Calculated properties

- 4H-carborundum (space group P6$_3$mc), complex of a N interstitial defect and interstitial C (N$_{i}$–C$_{i}$): HSE06 (remark: N_i can rearrange into a lower defect) complex binding energy for C$_{i}^{+1}$ + N$_{i}^{0}$ → (C$_{i}$–N$_{i}$)$^{+1}$ (positive if bound) 4.54 eV, complex binding energy for C$_{i}^{0}$ + N$_{i}^{-1}$ → (C$_{i}$–N$_{i}$)$^{-1}$ (positive if bound) 2.85 eV
- Cd4TeSe3 (space group R3m), Te vacancy: HSE06 (remark: further charges may be stable) transition level ε(0/+2) measured from the VBM 0.40 eV, transition level ε(0/+2) measured down from the CBM 0.52 eV
- orthorhombic VCa$_3$N$_3$ (space group Cmcm), Si incorporated on the N sublattice (Si$_{N}$), Wyckoff position 8g (0.19, 0.62, 0.25): r2SCAN with HSE06 band edges unpaired electron count at charge +1 2, unpaired electron count at charge 0 1, unpaired electron count at charge -1 0.00
- MgTa2O6 (space group Pbcn), Ti on Ta's site: r2SCAN with HSE06 band edges ZPL (e⁻ capture at q = 0) 4.58 eV, E$_{rel}$ (e⁻ capture at q = 0) 1.42 eV, mean energy of the phonons coupled to electron capture by a center of charge 0 65 meV, Huang–Rhys factor (lower bound) for electron capture in the 0 charge state 21.7, classical energy barrier to non-radiative electron capture by the defect in charge state 0 1.77 eV, peak photon energy emitted if electron capture by the 0 charge state is radiative 3.16 eV
- rhombohedral SnAg$_3$Ca$_4$ (space group R$\bar{3}$m), (10$\bar{1}$1) surface plane, top layer Ca, then Ag, Ca and Sn: r²SCAN work function 2.7 eV
- monoclinic AlScLa$_2$O$_6$ (space group P2$_1$/c), Zr incorporated on the La sublattice (ZrLa), under the most favorable growth conditions for the defect: r2SCAN with HSE06 band edges formation energy (E$_F$ = E$_g$/2) 0.49 eV
- monoclinic Sr$_4$O$_4$Se$_3$ (space group Pm), S incorporated on the O sublattice (SO), Wyckoff position 1b at (0.67, 0.5, 0.33), most favourable chemical potential limit for the defect: r2SCAN with HSE06 band edges formation energy (E$_F$ = E$_g$/2) 3.34 eV
- monoclinic NiTeO$_4$ (space group P2/m): r2SCAN+U+rVV10 exfoliation energy normalised by in-plane area 22.0 meV/Å², exfoliation energy E$_{exf}$ 59 meV per atom, monolayer ionization energy 7.74 eV, monolayer electron affinity 5.68 eV
- orthorhombic VMgO$_3$ (space group Cmcm), (111) surface plane, top layer O, then O and MgV, from the bulk band edges: r²SCAN electron affinity 2.6 eV
- tetragonal LaAsO$_4$ (lanthanum orthoarsenate) (space group I4$_1$/a), Cl incorporated on the O sublattice (ClO), under the most favorable growth conditions for the defect: r2SCAN with HSE06 band edges formation energy (E$_F$ = E$_g$/2) 2.13 eV
- Ga1.875Y0.125Se3 (space group Cc), random alloy: HSE06 energy of the lowest conduction band near the k-point (0.36, 1, −0.37) above the valence-band top 2.47 eV
- tetragonal AlY$_5$ (space group P4/mmm), (001) surface plane, top layer Y, then Y and Y and, on the other side, top layer Y, then Al: r²SCAN γ$_{avg}$ 0.94 J/m^2, mean tensile surface stress averaged over in-plane directions 1.1 N/m
- orthorhombic InLa$_3$Te$_2$ (space group Immm), (011) surface plane, top layer Te, then La and Te and, on the other side, top layer La, then In: r2SCAN+rVV10 γ$_{avg}$ 1.04 J/m^2, mean tensile surface stress averaged over in-plane directions 0.4 N/m
- orthorhombic SrZnO$_2$ (strontium zincate) (space group Pnma), Li incorporated on the Zn sublattice (LiZn): DD-RSH-CAM (remark: further charges may be stable) ZPL (e⁻ capture at q = 0) 3.78 eV, E$_{rel}$ (e⁻ capture at q = 0) 1.37 eV, mean energy of the phonons coupled to electron capture by a center of charge 0 49 meV, Huang–Rhys factor (lower bound) for electron capture in the 0 charge state 28.1, classical energy barrier to non-radiative electron capture by the defect in charge state 0 1.07 eV, peak photon energy emitted if electron capture by the 0 charge state is radiative 2.42 eV
- rhombohedral Ca$_3$WO$_6$ (tricalcium tungstate) (space group R$\bar{3}$), Sm incorporated on the Ca sublattice (SmCa): r2SCAN with HSE06 band edges (remark: further charges may be stable; 4f levels left out) transition level ε(0/+1) measured from the VBM 3.76 eV, transition level ε(0/+1) measured down from the CBM 1.11 eV
- TbFeO3 (space group Pnma), (100) surface, ending in 2 O over Tb: r2SCAN+U surface energy per unit area 1.4 J/m^2
- monoclinic zirconium oxide (space group P2$_1$/c), complex of Sr incorporated on the Zr sublattice and Ca incorporated on the Zr sublattice (SrZr–CaZr): HSE06 (remark: the host may rearrange around Ca_Zr–Sr_Zr(-2)) transition level ε(−4/−2) measured from the VBM 2.07 eV, transition level ε(−4/−2) measured down from the CBM 3.13 eV
- orthorhombic Au$_2$Se$_3$O$_{10}$ (space group Cmc2$_1$), interstitial Au (Au$_{i}$): DD-RSH-CAM (remark: further charges may be stable) transition level ε(+1/+2) measured from the VBM 1.20 eV, transition level ε(+1/+2) measured down from the CBM 2.79 eV
- Cs2TeI6 (space group Fm-3m), interstitial H: DD-RSH-CAM (remark: further charges may be stable) transition level ε(0/+1) measured from the VBM 1.46 eV, transition level ε(0/+1) measured down from the CBM 0.80 eV, transition level ε(−1/0) measured from the VBM 2.00 eV, transition level ε(−1/0) measured down from the CBM 0.26 eV
- tetragonal InO (indium(II) oxide) (space group I4/mmm): r²SCAN distance to the convex hull 0.0 meV per atom, E$_{coh}$ 4.17 eV per atom, density ρ 5.97 g/cc
- monoclinic AuCuSe$_4$ (space group P2$_1$/m), I incorporated on the Se sublattice (ISe), 2e Wyckoff site, (x, y, z) = (0.65, 0.25, 0.07): r2SCAN with HSE06 band edges (remark: further charges may be stable) transition level ε(0/+1) measured from the VBM 0.47 eV, transition level ε(0/+1) measured down from the CBM 0.02 eV
- monoclinic LaP$_5$ (lanthanum pentaphosphide) (space group P2$_1$/m), (001) surface plane, top layer La, then P: r²SCAN surface energy per unit area 0.6 J/m^2
- cubic ordered Hg$_{0.75}$Zn$_{0.25}$S (space group P$\bar{4}$3m), Al incorporated on the Zn sublattice (AlZn): r2SCAN+rVV10 with HSE06 band edges transition level ε(0/+1) measured from the VBM 1.04 eV, transition level ε(0/+1) measured down from the CBM 0.00 eV
- triclinic Mo$_{10}$Ag$_6$O$_{33}$ (space group P$\bar{1}$), vacant O site (VO), Wyckoff 2i, x = 0.11, y = 0.67, z = 0.02, at equilibrium with the decomposition phases: r2SCAN with HSE06 band edges (remark: further charges may be stable) formation energy at the VBM for charge state +2 -1.59 eV, formation energy at the VBM for charge state +1 0.52 eV, formation energy at the VBM for charge state 0 2.69 eV